r2SCAN+D4 predicts that C$_{6}$H$_{4}$ClNO (space group P2$_{1}$) has a hole eff. mass (directional harmonic avg.) of 3.266 m0. PBEsol gives Ba2PBr (space group R-3m) (remark: doubtful) a hole eff. mass (directional harmonic avg.) of 1.280 m0. mBEEF gives Al$_{4}$HgAs$_{4}$Se (space group R3m) (in the HgGa$_{4}$As$_{4}$Se lattice) a hole eff. mass (directional harmonic avg.) of 0.366 m0. HSE06 gives ZnLiKTe$_{2}$ (space group I$\bar{4}$m2) (remark: doubtful) a hole eff. mass (directional harmonic avg.) of 0.586 m0. SCAN predicts that CsAsCl6 (space group F-43m) (on the lattice of CsVCl6) (remark: doubtful) has a hole eff. mass (directional harmonic avg.) of 2.204 m0. PBEsol gives Ge2N2O (space group Imm2) (+2% biaxial strain in the (100) plane) a hole eff. mass (directional harmonic avg.) of 1.309 m0, an E$_{strained}$ − E$_{unstrained}$ of 5.527 meV/atom and a mean in-plane stress (negative in compression) of 3.462 GPa. PBEsol gives Zn$_{5}$MgO$_{6}$ (space group C222) (+1.6% (010) biaxial strain, out-of-plane dimension fixed) a hole eff. mass (directional harmonic avg.) of 0.567 m0, an E$_{strained}$ − E$_{unstrained}$ of 5.043 meV/atom and a mean in-plane stress (negative in compression) of 4.418 GPa. rVV10 predicts that C7H6FN3O4S2 (space group P1) (-1.2% biaxial strain in the (001) plane) (remark: doubtful: the cell isn't fully relaxed) has a hole eff. mass (directional harmonic avg.) of 5.126 m0, an E$_{strained}$ − E$_{unstrained}$ of 0.153 meV/atom and a mean in-plane stress (negative in compression) of -0.322 GPa. r2SCAN+D3(BJ) predicts that C3H6N8 (space group P-1) (at 1 GPa) (remark: doubtful) has a hole eff. mass (directional harmonic avg.) of 2.984 m0. r2SCAN predicts that Cd3SSe2 (space group P3m1) has a hole eff. mass (directional harmonic avg.) of 0.302 m0. r2SCAN predicts that Ba2TlPCl2 (space group P-6m2) (+1.5% biaxial strain in the (0001) plane) (remark: doubtful) has a hole eff. mass (directional harmonic avg.) of 4.370 m0. PBEsol predicts that SrAl2HfO6 (space group R32) (remark: doubtful) has a hole eff. mass (directional harmonic avg.) of 1.035 m0.